formula; space group; case; functional; remark; result
unsupported 8-cation-layer ZrO2 (110) slab cleaved from the tetragonal P42/nmc phase; -; orientation given for a 3.6 × 3.6 × 5.2 Å bulk cell, each surface carrying 2 adsorbed H2O per 26 Å²; PBEsol on r2SCAN+rVV10 geometries; the same calculation in r2SCAN+rVV10 missed its lab check; "surface energy (mean of both faces, relative to the crystal and free H2O at 0 K) -0.3 J/m²; integral adsorption energy per H2O, starting from the uncovered film (negative for exothermic uptake) -1.678 eV"
Cl-terminated Si(100)-(2×1) (one Cl per dimer atom); -; "C atom (in C3H6O; bonded to 3 H and C; one of 2 alike) of reacted acetone (inserted into a surface Si-Si bond), at a coverage of 0.85/nm²"; PBEsol ΔSCF on r2SCAN+rVV10 geometries; other products may be lower; C 1s core ionization energy (relative to the vacuum level of the surface with no adsorbate, calibrated using one experimental peak) 289.70 eV
gaseous tetrakis(trifluorophosphine)nickel (Ni(PF3)4); -; "F atom (bonded to P; one of 12 alike), isolated molecule"; RPBE ΔSCF on r2SCAN+rVV10 geometries; its lab check passed, but lacked some of these elements; "F 1s binding energy (referenced to the vacuum level, calibrated to one measured line) 693.64 eV; ΔBE(F 1s) vs. F bonded to H in HF(g) -0.67 eV"
gas-phase dissociative electron attachment e⁻ + Ni(OH)(acac) → Ni(OH) + acac⁻; -; acac: acetylacetonato; r2SCAN-D4//ωB97X-D3(BJ); not checked against measurements; thermochemical reaction threshold ΔE(0 K) 1.69 eV
CHCOH/Ru(0001) adsorption system; -; -; RPBE//rev-vdW-DF2; the same calculation in rev-vdW-DF2 missed its lab check; "surface binding energy of the adsorbate, Eb (negative if bound) -2.76 eV; formation energy relative to CH4(g), H2O(g) and H2(g) 2.88 eV"
bare Mo(110); -; "reaction MoO2(acac)2 → MoO(acac)2* + O* (MoO2(acac)2 = bis(acetylacetonato)dioxomolybdenum) at a full inhibitor layer of acetylacetone (enol) (bound by Hacac → C5H7O2* + ½ H2; 3.3 per nm²), 1.54 nm² cell"; optB88-vdW//r2SCAN+rVV10; "not checked against measurements; the inhibitors move aside, over an unknown barrier"; energy change of reaction from isolated reactants to adsorbed products -0.42 eV
monolayer NbOCl2 in the NbOI2 structure; -; at +4% strain along the metal-oxygen chain axis with the other axis held, relaxed from a polar start; r2SCAN+rVV10; not checked against measurements; "lattice constant along the metal-oxygen chain axis 4.020 Å; lattice constant along the halogen-bridged axis 6.680 Å; thickness between the outermost atomic planes 3.88 angstrom; metal dimerization (long minus short metal-metal distance across the halogen bridges) 0.818 Å; 2D polarisation P∥ parallel to the layer 239 pC/m; effective charge per metal atom averaged over the polar displacement 8.5 e"
gaseous Co(CO)2(NO)(NH3); -; name: amminedicarbonyl(nitrosyl)cobalt; ωB97X-D3(BJ); -; ZPVE 1.685 eV
gas-phase dissociative ionization e⁻ + SiEtF2 → SiEtF⁺ + F + 2 e⁻; -; -; ωB97M-V//ωB97X-D3(BJ); not checked against measurements; thermochemical reaction threshold ΔE(0 K) 13.56 eV
theta-TaN; #187; Ag dopant on a Ta site; DFT-PBEsol; not checked against measurements; "defect relaxation volume 2.2 Å³; formation energy sensitivity to equibiaxial tensile strain in the (001) plane, ∂E_form/∂ε -170 meV/%; slope of defect formation energy vs. axial tensile strain, uniaxial stress in the [100] direction -60 meV/%"
gaseous AlH(OH)2⁺; -; doublet, cation of: hydridodihydroxoaluminium; ωB97X-D3(BJ); a structure keeps a stray imaginary mode; "minimum Hirshfeld spin population on an OH ligand 0.01; maximum spin population on an individual hydroxide ligand from Hirshfeld analysis 0.39"
Ga2O3 with an amorphous structure; -; "Ga atom (bonded to 5 O; 2.69 Å from the defect) at an O vacancy holding two H (charge +2; as one H on metal and a hydroxyl; the missing O was bonded to 3 Ga; nearest metals Ga at 1.8 Å, Ga at 1.8 Å, Ga at 2.6 Å, Ga at 3.1 Å and Ga at 3.5 Å)"; DFT-r2SCAN; "such values missed their lab check; a learned potential made the glass"; "nuclear quadrupole coupling constant C_Q of ⁷¹Ga 23.6 MHz; EFG asymmetry parameter η 0.79"
α-cristobalite SiO2(101) slab terminated by 4.9 single Si–OH groups per nm² of surface; -; "etch step (*O)3TiF + HCl(g) → (*O)2TiClF···*OH (HCl adding across the Ti-O back bond; Ti in place of the reacting Si atom), in-plane cell area of 1.63 nm²"; r2SCAN+rVV10; not checked against measurements; "ΔE_ads prior to reaction (< 0 when bound) -0.50 eV; ΔE_rxn from isolated reactants to product -0.40 eV; reaction energy from separated reactants to product at the most favorable site found -0.78 eV"
Cu-substituted (112)[1-10] STGB (Mo site) of C11b MoSi2; -; number of solute atoms per unit GB area = 1.22 nm⁻²; DFT-r2SCAN; -; "nearest-neighbour Cu–Si spacing (minimum) 2.45 angstrom; nearest-neighbour Cu–Mo spacing (minimum) 2.98 angstrom; Q_Bader of solute Cu -0.09 e; Δδn (normal expansion, relative to clean GB) 0.00 angstrom"
gaseous GaCl(NEtMe); -; name: chloro(ethylmethylamido)gallium; binary-encounter-Bethe (BEB) theory on Hartree-Fock orbitals with an ωB97M-V threshold; not checked against measurements; "ionization rate constant Kiz for Maxwellian electrons at Te = 2 eV 4.6e-16 m³/s; ionization rate constant Kiz for Maxwellian electrons at Te = 3 eV 3.4e-15 m³/s; ionization rate constant Kiz for Maxwellian electrons at Te = 5 eV 2.1e-14 m³/s; ionization rate constant Kiz for Maxwellian electrons at Te = 10 eV 1.1e-13 m³/s"
gallium zinc oxide (amorphous, 1 Ga per 1 Zn); -; "O atom (bonded to 2 Ga and 2 Zn; 2.66 Å from the defect) at an O vacancy holding two H (charge +2; as one H on metal and a hydroxyl; the missing O was bonded to 2 Ga and 1 Zn; nearest metals Ga at 1.7 Å, Ga at 2.1 Å, Zn at 2.2 Å, Zn at 3.3 Å and Zn at 3.5 Å)"; DFT-r2SCAN; "not checked against measurements; a learned potential made the glass; without the cell's charged background, about 0.2 eV higher per unit of positive charge; with the core hole its sign may differ"; "initial-state oxygen 1s core-electron binding energy minus its mean value in the film without defects 0.70 eV; O 1s binding energy shift in the initial-state approximation, relative to the same atom without the defect -0.12 eV"